* Sr2CoZnO2Se2 in P3m1: GGA-PBEsol (remark: not the ground state) frequency of the lowest Γ-point optical mode (negative values denote imaginary frequencies) 57.69 cm^-1